We ran hybrid DFT (HSE06) on Ba5V5O14 (P-3m1) (remark: doubtful) and found that its highest spin moment of any atom is 2.243 Bohr magnetons. We ran HSE03 on Ti4Cr2C3N3 (P3m1) and found that its highest spin moment of any atom is 2.542 Bohr magnetons. When the (11-20) surface of FeCN2 (P63/mmc) (slab thickness = 4.6 Å) is calculated with DFT (r2SCAN) (remark: not the ground state), the highest spin moment of any atom is 3.525 Bohr magnetons. When BaEu3H4Cl4 (I4mm) is calculated with hybrid DFT (HSE06), the highest spin moment of any atom is 6.868 Bohr magnetons and the alloy formation enthalpy from the P4/nmm parent compounds EuHCl and BaHCl is 12.88 meV atom⁻¹. We ran hybrid DFT (HSE06) on TaMn4Zn (F-43m) (remark: doubtful) and found that its highest spin moment of any atom is 2.495 Bohr magnetons. We ran HISS on the (010) surface of double perovskite MgLa2IrO6 (slab thickness = 8.4 Å) and found that its highest spin moment of any atom is 0.600 Bohr magnetons. We ran r²SCAN+rVV10 on Rb-site Sr (12-fold site) in Rb3CrH6 (Fm-3m) (1 in every 12 substituted) and found that its highest spin moment of any atom is 2.231 Bohr magnetons. We ran DFT-PBEsol on Pt-site Fe in YbPt3 (Pm-3m) (1 in every 24 substituted) and found that its highest spin moment of any atom is 3.122 Bohr magnetons. We ran optB88-vdW on the (110) surface of NiMoO4 (Cmcm) (slab thickness = 14.1 Å) and found that its highest spin moment of any atom is 1.633 Bohr magnetons. We ran DFT (r2SCAN) on Rb2NaCuF6 (Fm-3m) and found that its highest spin moment of any atom is 1.156 Bohr magnetons. When Rb2CoS2 (Ibam) is calculated with mTASK (remark: not the ground state), the highest spin moment of any atom is 2.607 Bohr magnetons. When FeNbO4 (C2/m) is calculated with r²SCAN+rVV10 (remark: not the ground state), the highest spin moment of any atom is 4.027 Bohr magnetons. We ran vdW-DF-cx on CaMnF6 (C2/m) and found that its highest spin moment of any atom is 2.583 Bohr magnetons. When KGeVCl6 (P312) is calculated with WC, the highest spin moment of any atom is 1.922 Bohr magnetons. We ran DFT (r2SCAN) on Al-site W in rhombohedral LaAlO3 (1 in every 8 substituted) (remark: doubtful: differences from other cells or methods may come from unequal k-meshes, smearings or other settings) and found that its highest spin moment of any atom is 1.439 Bohr magnetons. We ran HISS on SmRu2P2 (I4/mmm) and found that its highest spin moment of any atom is 5.804 Bohr magnetons.